optB86b-vdW gives Nb substituting for Ti in TiCo4Au (F-43m) (1 in 4) (remark: doubtful: it includes the strain energy of another functional's geometry) a substitution energy of 0.4 eV.

PBEsol gives a Zn dopant on an Ag site in PdAg<sub>3</sub> (P6<sub>3</sub>/mmc) (1 in every 18 substituted) a substitution energy of -0.6 eV.

r²SCAN predicts that Au substituting for Pt (next to 5 Al and 7 Pt) in Pt5Al3 (Pbam) (1 in 20) has a substitution energy of 1.1 eV.

PBEsol gives a Sb dopant on a Ge site (next to 2 Ge and 2 Si) in SiGe (R3) (1 in every 16 substituted) a substitution energy of 0.5 eV.

rMS-RPBEl gives a P dopant on an O site (2-fold site) in NaInGe<sub>2</sub>O<sub>6</sub> (C2/c) (1 in every 24 substituted) (remark: doubtful: it includes the strain energy of another functional's geometry) a substitution energy of 4.8 eV.

r²SCAN+rVV10 gives a Lu dopant on an Y site in YVO<sub>4</sub> (I4<sub>1</sub>/amd) (1 in every 6 substituted) (remark: doubtful: it includes the strain energy of another functional's geometry) a substitution energy of 0.3 eV.

MACE-MPA-0 (machine-learned potential) predicts that an Ir dopant on a Co site (next to 5 Si and 3 V) in VCo<sub>2</sub>Si<sub>3</sub> (R3m) (1 in every 8 substituted) has a substitution energy of 0.0 eV.

rVV10 predicts that S substituting for I (site 2 of 3) in ZrI2Cl (Amm2) (1 in 16) has a substitution energy of -0.5 eV.

r²SCAN-L predicts that a Re dopant on a Sn site in 4H-SnS<sub>2</sub> (P6<sub>3</sub>mc) (1 in every 8 substituted) (remark: doubtful: it includes the strain energy of another functional's geometry) has a substitution energy of 1.0 eV.

LDA predicts that a Sn dopant on a Bi site (site 2 of 4) in La<sub>4</sub>Ni<sub>3</sub>Bi<sub>8</sub> (P-4m2) (1 in every 16 substituted) (remark: doubtful: it includes the strain energy of another functional's geometry) has a substitution energy of 0.4 eV.

PET-MAD-S 1.6 (machine-learned potential) predicts that an Al dopant on a Zn site (site 3 of 3) in Hg<sub>2</sub>Zn<sub>3</sub>S<sub>5</sub> (Cm) (1 in every 9 substituted) has a substitution energy of -0.5 eV.

r²SCAN predicts that a S dopant on a Te site in PbGeTeO<sub>6</sub> (P312) (1 in every 6 substituted) (remark: doubtful) has a substitution energy of 1.6 eV.

PET-OMAD-S (machine-learned potential) predicts that a Ta dopant on a Zr site (3-fold site) in Zr<sub>3</sub>AlC<sub>2</sub> MAX phase (1 in every 24 substituted) has a substitution energy of 0.0 eV.

r²SCAN+D3(BJ) predicts that a S dopant on an As site (site 3 of 5) in In<sub>2</sub>Ga<sub>6</sub>As<sub>5</sub>Sb<sub>3</sub> (P3m1) (1 in every 15 substituted) (remark: doubtful: it includes the strain energy of another functional's geometry) has a substitution energy of 0.3 eV.

HSE06 predicts that a Cu dopant on a Si site (next to 8 Mo and 2 Si) in Mo<sub>5</sub>Si<sub>3</sub> (C2/c) (1 in every 12 substituted) has a substitution energy of 1.3 eV.

r²SCAN predicts that an In dopant on a Zn site in Au<sub>7</sub>Zn (Fm-3m) (1 in every 4 substituted) has a substitution energy of -0.1 eV.